Computed values

r²SCAN on r²SCAN+rVV10 geometries gives a Ti atom (in C12H21O2Ti; bonded to 2 O and 5 C, and to O of the surface) of the adsorbed product of the step O-H* + Ti(C5Me5)(OMe)3 → O-Ti(C5Me5)(OMe)2* + MeOH on OH-terminated anatase TiO₂(001) (4.7 terminal OH nm⁻²) (coverage 0.78 per nm²) (remark: the real surface's full reconstruction is left out; the product may have lower forms) a Bader charge of Ti (ground state) of 2.08 e, a Bader charge of Ti (with the core hole, counting its charge) of 1.82 e and an adsorbate's gain of Bader electrons with the core hole (which overstates the charge transfer) of 0.24.
r²SCAN on r²SCAN+rVV10 geometries predicts that a surface Ti atom (bonded to 5 N, and to S of the adsorbate; level with the adsorbate-free surface's top heavy atom; one of 2 alike) beside the adsorbed product of the step H2S → SH* + H* (H2S dissociates at a bond to H) on clean TiN(100) (coverage 0.86 per nm²) (remark: the product may have lower forms) has a Bader charge of Ti (ground state) of 1.87 e and a Bader charge of Ti (with the core hole, counting its charge) of 1.49 e.